ωB97X-D3(BJ) run on gaseous CoCl⁻, quartet, anion of: cobalt monochloride finished: net Hirshfeld charge on the Co atom = -0.51 e, net Hirshfeld charge on the Cl atom = -0.49 e, spin population (Hirshfeld) of the cobalt atom = 2.91, spin population (Hirshfeld) of the chlorine atom = 0.09